Calculations on an O atom (bonded to 2 In and 2 Zn at 1.89 to 2.38 Å) in amorphous InGaZnO4 of low density (5.24 g/cm³) (defect-free, quenched sample 3) with LAK on r2SCAN geometries (remark: such values missed their lab check; a learned potential made the glass) yield a ¹⁷O quadrupole coupling C_Q (eQV_zz/h) of -2.00 MHz.

With transition-state theory on rev-vdW-DF2//r2SCAN+rVV10, we obtain for the reaction [C4H9O3P]H* + RuO4 → [C4H9O3P]ORuO2(OH)* at a full inhibitor layer of butylphosphonic acid (bound by BuPO3H2 + OH* → PC4H10O3* + H2O; 3.4 per nm²) on a-SiO2 slab with 4.1 surface OH per nm² (1.45 nm² supercell, gas pressure 10 Pa) (remark: not checked against measurements; one patch of a glass that a learned potential made; the slab has a lower form; with estimated vibrations) a k_B T² d ln k/dT for the reaction from the adsorbed state at 250 °C of 0.94 eV, a log10 k_fwd (k_fwd in s⁻¹, adsorbed reactant) at 250 °C of 3.1, a log k_b (base 10, backward reaction, s⁻¹) at 250 °C of -1.3 and a log10 of the reactive sticking probability at 250 °C of -9.2.

With transition-state theory on rev-vdW-DF2//r2SCAN+rVV10, we obtain for the reaction Ru(tmm)(CO)3 → C7H5O3Ru* + H* (by C-H scission; Ru(tmm)(CO)3 = tricarbonyl(trimethylenemethane)ruthenium) at a full inhibitor layer of pentanenitrile (bound by BuCN → C5H8N* + ½ H2; 2.5 per nm²) on clean ruthenium (0001) surface (1.57 nm² supercell, gas pressure 10 Pa) (remark: not checked against measurements; assumes that the H is carried off; with estimated vibrations) a common logarithm of the net per-site reaction rate in s⁻¹ at 150 °C, competition from other reactions ignored of -7.6, a common logarithm of the net per-site reaction rate in s⁻¹ at 250 °C, competition from other reactions ignored of -6.4 and a common logarithm of the net per-site reaction rate in s⁻¹ at 350 °C, competition from other reactions ignored of -5.6.